Computed values

Crystal & Space group & System & Functional & Vacuum work function [eV] \\
\hline
(101) Ba$_2$PdS$_3$ surface & No. 71 & terminated by Ba over S & r2SCAN+rVV10 & 3.24 \\
(010) LaNiSi$_2$ surface & No. 63 & terminated by half a plane of La over Ni & r²SCAN & 1.67 \\
(100) Nb$_3$Cr$_3$C surface & No. 227 & terminated by Cr$_2$C$_2$ over 2 Cr & r²SCAN & 4.59 \\
MnCo & Pm-3m & (100) surface, ending in Mn over Co & r²SCAN & 3.91 \\
Nb5Ge & Cmmm & (001) surface, ending in Nb2Ge over 3 Nb & r²SCAN & 3.65 \\
(0001) Sc$_6$CoSb$_2$ surface & No. 189 & terminated by Sc$_3$Co over Sc$_3$Sb$_2$ & r²SCAN & 2.99 \\
(10$\bar{1}$2) CaZrRuO$_6$ surface & No. 163 & terminated by O over O and O & r²SCAN & 6.06 \\
(01$\bar{1}$2) PtGaO$_2$ surface & No. 166 & terminated by O over PtGa & r²SCAN & 4.79 \\
(110) Ho$_4$NiGa$_{12}$ surface & No. 229 & terminated by 2 Ga over Ho$_2$NiGa$_2$ & r²SCAN & 4.38 \\
GdNiZn & P-62m & (10-10) surface, ending in half a plane of Zn over Ni & r²SCAN & 3.69 \\
(001) Ti$_2$Ni$_2$GaSb surface & No. 122 & terminated by Ti over GaSb & r²SCAN & 3.95 \\
Y3MgAgAu2Ga2 & Amm2 & (102) surface, ending in MgAg over Y & r²SCAN & 3.75 \\
C15 HfCo2 & Fd-3m & (110) surface, ending in HfCo over Co & r²SCAN & 3.73 \\
(001) Ca$_2$ZnSi$_3$ surface & No. 69 & terminated by ZnSi over 2 Si & r²SCAN & 4.34 \\
(010) Sm$_3$Os surface & No. 62 & terminated by Sm over SmOs & r²SCAN & 2.65 \\
(20$\bar{1}$) YVOSe$_2$ surface & No. 12 & terminated by half a plane of V over Se & r²SCAN & 5.06 \\